Computed values

Q: What does TPSS give for neutral v_V (site 2 of 3) in VTaN₂ (space group P3, no. 143) (vs. pure elements, 36 atoms/cell) (remark: doubtful: it includes the strain energy of another functional's geometry)?
A: The formation enthalpy is 5.20 eV.